Simulation summary

Pd5PbSe2 (No. 139)
functional: r2SCAN meta-GGA
magnetic moment: 0.00 μB per atom